We ran BEEF-vdW on rev-vdW-DF2 geometries on an ordered monolayer of the carboxylic acid C8H8O2 (R-COOH → RCOO* + H*, R = benzyl, H* on a surface anion) on bare wurtzite ZnO(10-10) (remark: not checked against measurements; a small difference, which magnifies errors) and found that its grafting energy per additional molecule between grafting densities of 2.39 and 2.98 nm⁻² (negative = favourable) is -2.4 eV and its grafting energy per additional molecule between grafting densities of 2.98 and 3.98 nm⁻² (negative = favourable) is -1.3 eV.